DFT results

an O vacancy near the interface of amorphous La2O3 on amorphous SiO2, 0.1 Å into the amorphous SiO2 from interface 2, at a site bonded to 2 La + 1 Si
functional: r²SCAN
remark: one site in one model; a metastable level in HSE06; a nearby site is lower; a lower state of another sort isn't counted; includes a wider rearrangement of the stack; not converged with the cell's size; the same calculation in HSE06 missed its lab check
thermodynamic transition level ε(+2/+1) relative to the valence band maximum of amorphous La<sub>2</sub>O<sub>3</sub>: 2.85 eV

near-interfacial V_O defect containing 2 added H atoms, a-La<sub>2</sub>O<sub>3</sub> on a-HfO<sub>2</sub>, 0.5 Å into the amorphous HfO2 from interface 1
functional: HISS
remark: one site in one model; the passivant doesn't stay bonded at the defect; includes a wider rearrangement of the stack; its depth differs with its charge; the same calculation in HSE06 missed its lab check
thermodynamic transition level ε(+4/+2) relative to the valence band maximum of amorphous La<sub>2</sub>O<sub>3</sub>: 2.77 eV